With G₀W₀@r2SCAN, we obtain for Na2(NO3)I (P2/c) a G0W0-corrected r2SCAN minimum direct band gap of 6.01 eV and a difference between the direct and fundamental band gaps (G0W0 from r2SCAN) of 0.09 eV.
Calculations on MgIn2O2Cl4 (C2/m) (start: r²SCAN) with G₀W₀@r2SCAN yield a G0W0-corrected r2SCAN minimum direct band gap of 5.60 eV and a difference between the direct and fundamental band gaps (G0W0 from r2SCAN) of 0.03 eV.
Calculations on Na5Sc3O6F2 (R-3m) with G₀W₀@r2SCAN yield a G0W0-corrected r2SCAN minimum direct band gap of 7.59 eV and a difference between the direct and fundamental band gaps (G0W0 from r2SCAN) of 0.44 eV.
Calculations on KNaZn2P2 (P-3m1) (start: r²SCAN) with G₀W₀@r2SCAN yield a G0W0-corrected r2SCAN minimum direct band gap of 2.18 eV and a difference between the direct and fundamental band gaps (G0W0 from r2SCAN) of 0.00 eV.